First-principles data

Q: What does HSEsol give for Ta12PdBi3O36 [P1, #1] (remark: the magnetic order is undecided)?
A: The net magnetic moment μ is 0.02 μB/atom.